| crystal | symmetry | case | method | remark | result | experiment |
|---|---|---|---|---|---|---|
| MgSiO3 post-perovskite | Cmcm | - | MS0 | - | calculated bandgap 5.92 eV | MgSiO3 (enstatite, Pbca): band gap 8.8 eV (300 K, normal-incidence specular reflectance) |
| B$_{2}$Al$_{4}$N$_{3}$As$_{3}$ | P3m1 | - | vdW-DF2 | - | electronic DOS in a window of about ±0.4 eV centered on the Fermi energy 0.200 states/eV per atom | - |
| KRbNaBiF6 | F-43m | on the lattice of KRbNaInF6 | GGA-PBEsol | without LO-TO splitting | ω$_{max}$(Γ) 549 cm-1 | - |
| half-Heusler IrTiAs | F$\bar{4}$3m | at 2 GPa | DFT-LDA | - | volume per atom 16.5 Å^3/atom | - |